Crystal; Case; Theory; Remark; Result
amorphous Al2O3 film surface with an areal OH density of 7.2/nm²; "reaction O-H* + MoO2Cl2 → O-MoO2Cl* + HCl at a full inhibitor layer of pivalic acid (bound by tBuCOOH + OH* → C5H9O2* + H2O; 3.6 per nm²), less one molecule per cell,, 1.11 nm² surface unit cell, gas-phase pressure of 10 Pa"; transition-state theory on HSE06-D3(BJ)//r2SCAN+rVV10; "not checked against measurements; from a constrained structure, not a true saddle; one patch of a glass that a learned potential made; the slab has a lower form; the true top may be higher; with estimated vibrations"; "log10 of the net rate per site in s⁻¹, ignoring competing reactions (250 °C) 0.5; log10 of the net rate per site in s⁻¹, ignoring competing reactions (400 °C) 0.4; log10 of the net rate per site in s⁻¹, ignoring competing reactions (550 °C) 0.3"
polar orthorhombic Hf0.25Zr0.75O2 (S.G. 29, Pca21), 3.12% O site vacancies, uncompensated; mechanically free, single Zr24Hf8O62 SQS, monodomain, long axis as 1, polarization as 3, sign of P taken from the fluorite reference; HSE06; not checked against measurements; "piezoelectric constant e33 -1.66 C/m²; piezoelectric constant e31 -1.76 C/m²; piezoelectric constant e32 -1.63 C/m²; piezoelectric constant e15 -0.29 C/m²; piezoelectric constant e24 0.61 C/m²"
TiN(001)/monoclinic HfO2(010)/TiN(001) capacitor with excess oxygen (7.5 atoms/nm²); "O atom (bonded to 1 Si at 1.73 Å and 3 Hf at 2.26 to 2.27 Å; bonded to the added Si; 4.4 Å into the monoclinic HfO2(010) from the electrode's outer plane) at Si on Hf's site (3.4 Å into the monoclinic HfO2(010) from the electrode's outer plane) in a stack"; PBEsol ΔSCF on r2SCAN geometries; "atoms' shifts narrowly missed their lab check; one small model of the interface; the shift's zero is unsure by a few tenths of an eV"; "core-level O 1s binding-energy shift (relative to the mean line 3 to 5.5 Å from the metal in the monoclinic HfO2(010) without the defect) 1.03 eV; initial-state part of the O 1s shift (relative to the mean line 3 to 5.5 Å from the metal in the monoclinic HfO2(010) without the defect) 0.71 eV; final-state (screening) part of the O 1s shift (relative to the mean line 3 to 5.5 Å from the metal in the monoclinic HfO2(010) without the defect) 0.32 eV"
gas-phase negative ion formation via e⁻ + TaH5 → TaH4 + H⁻; -; B2GP-PLYP-D3(BJ)//ωB97X-D3(BJ); not checked against measurements; thermochemical threshold energy at 0 K 2.10 eV
OH-terminated m-HfO2(001) (7.6 bridging OH nm⁻²); "C atom (in C6H18N3Sn; bonded to 3 H and N; C-N 1.47 Å) of the adsorbed product of the step O-H* + Sn(NMe2)4 → O-Sn(NMe2)3* + HNMe2, 0.95 nm⁻² coverage"; r2SCAN+rVV10; the product may have lower forms; "shortest bond length C-H 1.09 Å; longest bond length C-H 1.10 Å; height above the adsorbate-free surface's top heavy atom 1.7 Å"
the reaction MoO2Cl2* → MoO2Cl* + Cl* on Mo(110) precovered with 3.6 CH3 per nm²; 1.12 nm² cell; rev-vdW-DF2; -; "Mo-Cl distance in the transition state (breaking bond) 3.53 Å; magnitude of the transition state's imaginary frequency (rigid slab) 60 cm-1; net Bader charge on the adsorbate in the transition state -2.45 e; zero-point correction to the forward barrier -0.01 eV"
elementary step SiClOCH(CH3)2* + * → CH3CH(CH3)O* + SiCl* on Si-terminated TiSi2(111) in the C54 phase; -; rev-vdW-DF2; -; "O-Si distance in the transition state (breaking bond) 2.13 Å; magnitude of the transition state's imaginary frequency (rigid slab) 113 cm-1; net Bader charge on the adsorbate in the transition state -0.83 e; zero-point correction to the forward barrier -0.03 eV"
non-crystalline In–Ga–Zn oxide with [In]:[Ga]:[Zn] = 1:1:2; "Zn atom (neighbours O at 1.91, 1.94 and 2.04 Å; H at 1.68 Å; nearest metal Zn at 2.72 Å; 1.68 Å from the defect) at an O vacancy holding one H (charge +1; as H on metal; the missing O was bonded to 1 In, 1 Ga and 2 Zn; nearest metals Zn at 2.0 Å, Zn at 2.0 Å, In at 2.2 Å, Ga at 2.5 Å and Zn at 3.4 Å)"; LAK ΔSCF on r2SCAN geometries; "not checked against measurements; a learned potential made the glass; without the cell's charged background, about 0.2 eV higher per unit of positive charge"; core-level Zn 2p binding-energy shift (relative to its element's mean in the defect-free film) 0.42 eV
pristine RuAl(110); "C atom (bonded to 2 H, N and C; C-N 1.46 Å, C-C 1.52 Å) of intact adsorbed SiH3(NEt2), 1.00 nm⁻² coverage"; r2SCAN ΔSCF on r2SCAN+rVV10 geometries; "its lab check passed, but had no case like this; at best metastable, as a reacted form is lower"; core-level C 1s binding energy (from the Fermi level, calibrated to one measured line) 285.60 eV
WOCl4* + B* → WOCl3* + BCl* on W(110); -; rev-vdW-DF2; this method puts whole depositions too far uphill; reaction energy (each species adsorbed separately) -0.66 eV
SiGe:Bi (F-43m, N_Bi = 3.7×10²⁰ cm⁻³, 1.56% of Si sites); periodically doped ordered alloy, neutral impurities, r2SCAN cell parameters from before doping, excluding SOC; LAK on r2SCAN geometries; not checked against measurements; Fermi level above the conduction band edge (undoped host with as many electrons in jellium) 0.145 eV
reaction Ir(EtCp)* → Ir(cyclo[C(CHCH3)CHCHCHCH])* + H* on Si-terminated IrSi(011) (axes b < a < c); -; r2SCAN+rVV10//rev-vdW-DF2; "the same calculation in rev-vdW-DF2 missed its lab check; the barrier may be too low, as DFT didn't follow the whole path"; activation barrier from the adsorbed reactant 1.05 eV